Computed values

When Hf2Cd [I4/mmm] is calculated with DFT (PBEsol), the D(E) averaged from about 0.2 eV below to about 0.2 eV above E_F is 0.661 states/eV per atom, the ⟨v_F⟩ is 3.612 10⁵ m/s, the G_VRH is 46.50 GPa, the VRH-averaged elastic modulus E is 120.6 GPa, the elastic stiffness constant C11 is 193.4 GPa and the elastic stiffness constant C12 is 27.87 GPa.

We ran DFT-LDA on tin(II) sulfide [P4_2/mmc] and found that its D(E) averaged from about 0.2 eV below to about 0.2 eV above E_F is 0.498 states/eV per atom and its ⟨v_F⟩ is 5.089 10⁵ m/s.

When Hf2CuAl [I4/mmm] (using the Ti2CuAl cell parameters) is calculated with optB88-vdW, the D(E) averaged from about 0.2 eV below to about 0.2 eV above E_F is 0.765 states/eV per atom and the ⟨v_F⟩ is 4.825 10⁵ m/s.

When Ti2CuIn [I4/mmm] is calculated with r2SCAN meta-GGA, the D(E) averaged from about 0.2 eV below to about 0.2 eV above E_F is 1.161 states/eV per atom, the ⟨v_F⟩ is 3.588 10⁵ m/s, the direction-averaged Drude plasma frequency is 5.361 eV, the Drude plasma frequency for light polarized in the basal plane is 5.843 eV, the bare c-axis plasma frequency ω_p,c is 4.236 eV and the orientation-averaged ρλ product is 6.987 10⁻¹⁶ Ω m².